Calculated properties

Lu2RuNi3 (space group R-3m), (10-10) in-plane biaxial strain of -3.6%
functional: WC
volume per atom: 14.2 Å3/atom

Ti3Mo2Ni (space group P4/mmm)
functional: r²SCAN
volume per atom: 15.0 Å3/atom

WMoAl2 (space group Pm), using the WMoNi2 cell parameters
functional: AM05
N(E) within ~0.2 eV of EF: 0.439 states/eV per atom

MgPt2Si2 (space group C2/m)
functional: MACE-MPA-0 (machine-learned potential)
volume per atom: 16.7 Å3/atom

cubic dimagnesium silicide
functional: HSE
ΔEf: -0.19 eV per atom
measured: formation enthalpy -63.59 kJ/mol (cubic)

MgHg2S3 (space group P3m1)
functional: HSE
mass per unit volume: 5.802 g/cm^3
mean nearest-neighbour distance: 2.513 Å
unit cell dimension a: 4.141 Å
unit-cell parameter c: 20.11 Å
average nearest-neighbor distance at the 4-coordinate Hg site: 2.553 Å

CaSe2 (space group C2/c)
functional: HSE
volume per atom: 26.1 Å3/atom

AZTS (Ag2ZnSnS4) (space group I-4)
functional: MS0
remark: doubtful: it includes the strain energy of another functional's geometry
ΔEf: -0.39 eV per atom

Sr4BaO5 (space group I4/mmm)
functional: optB88-vdW
remark: doubtful
conduction-band effective mass: 0.51 m0

Zr4VWN6 (space group C2/m)
functional: AM05
remark: not the ground state; doubtful: it includes the strain energy of another functional's geometry
energy relative to the composition-weighted average of Zr2VN3 and Zr2WN3 in their Immm forms: -11.16 meV/atom

ZrPtRuZn (space group F-43m)
functional: HSEsol
N(E) within ~0.2 eV of EF: 0.068 states/eV per atom

Mg3ZnSe2Te2 (space group R3m)
functional: rSCAN
remark: doubtful: it includes the strain energy of another functional's geometry
ΔEf: -1.12 eV per atom

Ba2SrO3 (space group Immm)
functional: r²SCAN
volume per atom: 19.9 Å3/atom

Rb4Sr4AsPBi2 (space group I4mm), on the lattice of Cs4Sr4AsPBi2
functional: MACE-MPA-0+D3(BJ) (machine-learned potential)
remark: without LO-TO splitting
highest-frequency Γ mode without LO–TO splitting: 170 1/cm

B2NP (space group P-4m2), (110) in-plane biaxial strain of -1.2%
functional: DFT-LDA
volume per atom: 8.2 Å3/atom

Pd3Au (space group Pmm2)
functional: r²SCAN
remark: doubtful
mean carrier speed at the Fermi energy: 2.320 10⁵ m/s